* m-ZrO2, Sr_Zr-Cl_O associate, charge -2, spin 1/2, on the O site with 3 Zr at a mean 2.09 Å, about C1 symmetry, nucleus: Cl with 2 Zr at 2.45 to 2.49 Å, 2 O at 2.60 to 2.68 Å and 1 Sr at 2.74 Å, part of the defect, 2.49 Å from the atom with the most spin: HSE06 (remark: the isotropic part lacks core polarization; in a test radical the isotropic part was over 25% off the all-electron value) principal ³⁵Cl hyperfine value (smallest in size) -1.52 MHz, principal ³⁵Cl hyperfine value (middle in size) -2.31 MHz, principal ³⁵Cl hyperfine value (largest in size) -3.10 MHz
* Rh(EtCp)(cod) adsorbed on Rh(111) precovered with 10.2 H per nm², 1.57 nm² cell, cod: 1,5-cyclooctadiene: rev-vdW-DF2 shortest bond from adsorbate C to surface Rh 2.28 Å, longest C-C bond length within the adsorbate 1.54 Å, longest Rh-C bond length within the adsorbate 2.39 Å
* wurtzite ZnO [P6_3mc], Zn-vacancy-assisted migration of Zn-site Be, path: the lowest for long-range travel, charge -2: HSE06 (remark: a rival form or path lies close; not checked against measurements) migration volume (positive if pressure raises the barrier) 8.4 Å³, slope of the migration barrier with tensile biaxial strain in the (001) plane -111 meV/%, slope of the migration barrier with tensile strain under uniaxial stress along [100] (minimum over orientations) -48 meV/%, slope of the migration barrier with tensile strain under uniaxial stress along [100] (maximum over orientations) -23 meV/%
* pristine GaSb(110), etch step *Ga + *SbH2 + HCl(g) → *Ga-Cl + SbH3(g) (HCl turning SbH2 into SbH3; once the site has reacted with 2 HCl), periodic slab with a lateral area of 1.58 nm²: r2SCAN+rVV10 (remark: the saddle covers only a later part of the step) zero-point correction to the activation barrier (from the adsorbed state) -0.05 eV, zero-point correction to the transition-state energy (relative to the separated reactants) -0.03 eV
* cubic NbC [Fm-3m], solute Ga atoms, element-rich limits at μi = μi(pure element) or where a vacancy formation energy reaches zero, other compounds neglected: r²SCAN (remark: not checked against measurements; this route is in doubt) equilibrium activation energy of diffusion as an interstitial, from its most stable site (Nb-rich) 7.44 eV, equilibrium activation energy of diffusion as an interstitial, from its most stable site (C-rich) 7.51 eV
* CH3CH2I* dissociation to C2H5* and I* on the Ru(0001) surface at a Cp precoverage of 1.9 nm⁻², simulation cell of 1.59 nm² in the surface plane: optB88-vdW//rev-vdW-DF2 (remark: not checked against measurements) reaction energy (each species adsorbed separately) -1.29 eV
* oxygen vacancy near the interface between amorphous Al2O3 and ZnO(11-20), 2.3 Å inside amorphous Al2O3 from interface 2, site coordinated by 3 Al, Fermi level at the valence band maximum of ZnO, relative to O2 molecules: HSE06 (remark: one site in one model; not converged with the cell's size; not checked against measurements) formation energy (charge +1) 3.03 eV, formation energy (charge 0) 5.68 eV
* the reaction HCHO* → CH2* + O* on Ir(111) precovered with 2.9 PF3 per nm², 1.03 nm² cell: r2SCAN+rVV10//rev-vdW-DF2 (remark: the same calculation in rev-vdW-DF2 missed its lab check on clean surfaces' barriers; an adsorbed state may be short-lived) reverse activation barrier from the separately adsorbed products 1.22 eV
* ferroelectric orthorhombic (Pca2_1) Hf0.5Zr0.5O2(111) sandwiched between short-circuited Pt(111) electrodes, 6 cation planes thick, ordered alloy, fcc Pt strained to fit the film, abrupt single-domain model, polarization counted from cubic fluorite, with 1 O removed for each outermost cation at its top interface, polarized toward the top interface, planes counted from the interface that the polarization points away from: r2SCAN+rVV10 (remark: not checked against measurements; an electrode reconstructed; the film became polar in the plane at an interface) out-of-plane polar cation-anion offset in cation plane 1 0.07 Å, out-of-plane polar cation-anion offset in cation plane 2 0.12 Å, out-of-plane polar cation-anion offset in cation plane 3 0.12 Å, out-of-plane polar cation-anion offset in cation plane 4 0.12 Å, out-of-plane polar cation-anion offset in cation plane 5 0.10 Å
* cubic MgO [Fm-3m], Ti_Mg, net charge +1, 1 unpaired e⁻, 1E20 defects/cc, free-carrier scattering omitted: r2SCAN + T-matrix and Boltzmann transport (remark: this method missed its lab check on dopants that give free carriers; the defect's scattering is probably a little low; leaves out scattering by the defect's spin or reorientation) lattice thermal conductivity at 200 K 75.0 W/(m K), lattice thermal conductivity at 400 K 35.4 W/(m K), lattice thermal conductivity at 600 K 22.6 W/(m K)
* a-HfF4, reaction Hf(NMe2)2* + F* + Ga(NMe2)3(g) → Hf(NMe2)3* + GaF(NMe2)2(g) at a top Hf atom (originally bonded to 6 F), lateral cell area of 1.39 nm²: ωB97M-V//r2SCAN+rVV10 (remark: not checked against measurements; a state may be metastable; one site of one small amorphous model) reaction energy of the ligand's uptake 0.35 eV
* Si-N bond scission by aqueous NH3 in Si(NHSiH3)3-NH2 (a model cluster for Si3N4), 3 additional explicit H₂O, etchant at 1 mol L⁻¹, associative reaction path: PBE0-D3(BJ)/SMD//B3LYP-D4 (remark: this method missed its lab check) Gibbs energy of the third intermediate relative to the separated reactants (adduct, 25 °C) 63.0 kJ/mol, Gibbs energy of the fourth transition state relative to the separated reactants (Si-N breaks, 25 °C) 71.7 kJ/mol, Gibbs energy of the product complex relative to the separated reactants (25 °C) 10.8 kJ/mol
* F/AlN(0001) at θ = 0.75 F per surface Al, surface F atom (bonded to Al, and to Si of the adsorbate; 0.1 Å above the adsorbate-free surface's top heavy atom) beside reacted SiMe3Cl (split into C3H9Si (on F) and Cl (on Al)), surface concentration Γ = 1.00 nm⁻²: r2SCAN ΔSCF on r2SCAN+rVV10 geometries (remark: its lab check passed, but had no case like this; the slab has an unscreened polarization field; the slab's own field lowers the top's lines by roughly 0.55 eV against the substrate's; other products may be lower) core-level F 1s binding energy (from the vacuum level of the adsorbate-free surface, calibrated to one measured line) 693.22 eV
* bare m-HfO2(001) surface, ordered monolayer of the carboxylic acid C12H22O2 (R-COOH → RCOO* + H*, R = undec-10-enyl, H* on a surface anion), 3.79 molecules/nm², 1 per cell: optB88-vdW on rev-vdW-DF2 geometries (remark: this kind of calculation missed its lab check; such changes were mostly too negative; the surface may rebuild to a lower form; includes a rearrangement of the surface) change in work function on coating (the step in the vacuum level, with no band bending) -1.61 eV
* amorphous In-Zn oxide (In:Zn = 1:2), Zn atom (bonded to 3 O and 1 H; to 4 O without the defect; 1.88 Å from the defect) at interstitial H (charge -1; as H on metal; nearest metals Zn at 1.6 Å, Zn at 1.9 Å, In at 2.2 Å, Zn at 3.0 Å and In at 3.4 Å): HSE06 on r2SCAN geometries (remark: such values missed their lab check; a learned potential made the glass; usually not the lowest form at this charge) quadrupole coupling C_Q of ⁶⁷Zn 30.6 MHz
* HF-induced splitting of Si(GeH3)(OH)F-GeH3 (SiGe model cluster) at its Si–Ge bond under aqueous conditions, 3 additional explicit H₂O, etchant at 1 mol L⁻¹, associative reaction path: r2SCAN-D4/SMD//B3LYP-D4 (remark: this method missed its lab check; in ωB97M-V/SMD it lies below a neighboring minimum, so is no barrier from that side) Gibbs energy of the third transition state relative to the separated reactants (2 H transfers, 25 °C) 25.0 kJ/mol
* In-Zn-O in the amorphous phase (In:Zn at. ratio 5:1), O atom (bonded to 3 In and 1 Zn at 2.08 to 2.32 Å), pristine, quenched model 7: HSE06 on r2SCAN geometries (remark: such values missed their lab check; a learned potential made the glass) quadrupole coupling C_Q of ¹⁷O 1.94 MHz
* cubic InP [F-43m], cleavage fracture along a (110) sheet of H_i defects, 2.03 H/nm² (1 per 2 in-plane primitive cells), charge-neutral cell, cleaved between planes 2.09 Å apart, In and P in the outermost layer of both faces: r2SCAN+rVV10 on r2SCAN geometries (remark: not checked against measurements) change in the relaxed work of separation per H atom (its segregation energy from the crystal to the new surface, negative if it embrittles) -1.41 eV, relative change in the relaxed work of separation (from the pure crystal's) -27.2 %, relaxed work of separation (both faces together) 1.223 J/m²
* diamond cubic Si [Fd-3m], Br_Si, net charge +1 e: r2SCAN + T-matrix (remark: not checked against measurements; rough, as its electronic state depends on the k-points) lowest resonant phonon-scattering frequency (sharp or broad, from the scattering phase shifts) 2.0 THz
* wurtzite-type GaN substituted with calcium on 18.8% of the cation sites and compensating nitrogen vacancies on 6.25% of the nitrogen sites, zero stress, single Ga39Ca9N45 SQS, monodomain state: r²SCAN (remark: not checked against measurements) elastic constant C11 232 GPa, elastic constant C12 102 GPa, elastic constant C13 82 GPa, elastic constant C33 238 GPa, elastic constant C44 64 GPa
* clean W(110), ordered monolayer of the phosphonic acid C11H26NO3P (R-PO(OH)2 → RPO3H* + ½ H2, R = 11-aminoundecyl), 4.72 molecules/nm², 1 per cell: optB88-vdW on rev-vdW-DF2 geometries (remark: not checked against measurements) reaction energy per molecule (from the uncoated surface and the gas, negative if favourable) -4.31 eV
* InAlP2 (P-4m2) with a substitutional Sn concentration of 3.4×10²⁰/cm³ (3.12% of In lattice sites), ordered alloy, neutral dopants in a periodic supercell, undoped r2SCAN lattice parameters: r²SCAN (remark: not checked against measurements) mean linear lattice strain if the cell were freed 0.020 %, lattice strain along c if the cell were freed 0.153 %, lattice strain perpendicular to c if the cell were freed -0.046 %, linear lattice strain per dopant density 0.60 Å³, computed change in the band gap from the dopants' lattice strain alone -0.006 eV
* Cl-covered Ge(001)-2×1, reaction P(SiH3)3(g) + Cl* → P(SiH3)2* + SiH3Cl(g) (exchange with a surface group; the two bonds swap partners) at a surface Ge atom, 2.56 nm² cell: RPBE//r2SCAN+rVV10 (remark: not checked against measurements; includes a rearrangement after desorption) overall barrier (largest rise from any state to a later one, desorption included) 2.40 eV
* Cu(dmap)2 + H → Cu(CH3N(CH3)CH2C(CH3)O)(dmap) + H2 abstraction channel in the gas phase, dmap: 1-dimethylamino-2-propoxide: PBE0-D3(BJ)//ωB97X-D3(BJ) (remark: the same calculation in ωB97M-V missed its lab check on activation energies; spin-contaminated) activation enthalpy at 298 K (from separated reactants, singlet path) -9.7 kJ/mol
* α-cristobalite SiO2(101) slab with single (Q3) silanols at a coverage of 4.9 nm⁻², O atom (in Cl2HO3Si; bonded to 2 O) of the adsorbed product of the step O-SiHCl2* + O3 → O-SiCl2(OOOH)* (earlier: SiHCl3 binds at O-H and loses Cl as HCl), surface concentration Γ = 0.61 nm⁻²: PBEsol ΔSCF on r2SCAN+rVV10 geometries (remark: not checked against measurements; the product may have lower forms; less sure, as electrons probably drifted into a level that the hole pulls down) core-level O 1s binding-energy shift (relative to O bonded to 2 O in gaseous O3) -6.13 eV
* tetragonal IrO2 [P4_2/mnm], rutile type, tensile loading in the [001] direction, transverse and shear stresses relaxed: r²SCAN (remark: run without spin, though a magnetic state lies lower at the highest stress) lowest phonon frequency (over a small supercell's wavevectors without the translations, negative if imaginary, at 10% tensile strain) 2.74 THz, lowest phonon frequency (over a small supercell's wavevectors without the translations, negative if imaginary, at 12.5% tensile strain) 2.19 THz
* single In adatom on the Mo(211) surface: r2SCAN+rVV10 (remark: the slab's magnetism may be an artefact) distance to the nearest Mo atom (at the easiest hop's saddle) 2.82 Å, height above the clean surface's outermost atom (at the easiest hop's saddle) 1.65 Å, Bader charge (at the easiest hop's saddle) -0.02 e, magnitude of its Hirshfeld spin moment (at the easiest hop's saddle) 0.00 μB
* tetragonal (P42/nmc) Hf0.5Zr0.5O2 with Zn on 6.25% of the cation sites and W on 6.25% of the cation sites, stress-free, one quasi-random Hf14Zr14Zn2W2O64 cell: HSE06 on r2SCAN+rVV10 geometries (remark: the same calculation in r2SCAN+rVV10 missed its lab check) energy relative to the polar Pca21 phase 19.4 meV per formula unit
* bixbyite In2O3 [Ia-3], C on O's site next to W on In's site, charge +1, on the In site with 6 O at 2.13 to 2.23 Å, atom: W with 1 C at 1.82 Å and 5 O at 1.94 to 2.39 Å, part of the defect: HSE06 ΔSCF on r2SCAN geometries (remark: such values missed their lab check, which had only other elements) core-level W 4f binding-energy shift (relative to W on In's site at charge +3) -2.89 eV
* reaction of Rh(C5H7O2)(cod) with BCl3 in the gas phase to give Rh(cod)Cl and BCl2OC(CH3)(CHC(CH3)(O)), acac: acetylacetonate, cod: 1,5-cyclooctadiene: PW6B95-D3(BJ)//ωB97X-D3(BJ) (remark: not checked against measurements) transition-state enthalpy at 298 K (relative to the separated reactants, singlet path, step 2 of 2) -38.2 kJ/mol
* cubic RuTi [Pm-3m], Cr diffusion via vacancies, substituting for Ru, as a complex with a vacant Ru site: PBEsol on r2SCAN geometries (remark: the same calculation in r2SCAN missed its lab check; an upper bound) activation energy of diffusion at a fixed vacancy concentration 4.24 eV
* amorphous Ta2O5, one Ne atom, at one cell's bottleneck, in a ring of 5 Ta and 5 O atoms, centred 1.5 Å from the nearest atom of the undisturbed glass, closest contact Ne to O 2.29 Å: r2SCAN+rVV10 (remark: a learned potential made the glass; the top is approximate, as no saddle converged) length of the hop over the barrier 3.7 Å, largest net move of an atom of the glass in the hop over the barrier 0.5 Å, barrier of that single hop from its shallower side (at coarser settings) 0.38 eV, barrier of that single hop from its deeper side (at coarser settings) 0.88 eV